With GFN1-xTB (tight binding), we obtain for Si2CGe (No. 6) (external pressure of 4.5 GPa) a theoretical electronic band gap of 0.00 eV.
With PBEsol, we obtain for Pt2NCl (P-4m2) a volume of 15.0 A^3/atom.